Q: What does DFT-PBEsol give for Cs2KIrBr6 [Fm-3m, no. 225]?
A: The Voigt-Reuss-Hill Poisson ratio ν_VRH is 0.307, the vL (polycrystal) is 2.447 km s⁻¹, the S-wave velocity of the polycrystalline material is 1.291 km s⁻¹ and the θD^el is 132.7 K.

Task: estimate the DFT-PBEsol result for Cs2PdH6 [Fm-3m, no. 225].
Answer: Voigt-Reuss-Hill Poisson ratio ν_VRH 0.318, vL (polycrystal) 2.401 km s⁻¹, S-wave velocity of the polycrystalline material 1.240 km s⁻¹ and θD^el 153.7 K

Q: What does rev-vdW-DF2 give for vacancy-ordered double perovskite cesium zirconium bromide?
A: The Voigt-Reuss-Hill Poisson ratio ν_VRH is 0.270, the vL (polycrystal) is 2.392 km s⁻¹, the S-wave velocity of the polycrystalline material is 1.343 km s⁻¹ and the θD^el is 135.5 K.

Q: What does DFT-PBEsol give for Ru2IrAg [Pmmm, no. 47]?
A: The Voigt-Reuss-Hill Poisson ratio ν_VRH is 0.268, the vL (polycrystal) is 5.428 km s⁻¹, the S-wave velocity of the polycrystalline material is 3.057 km s⁻¹ and the θD^el is 417.1 K.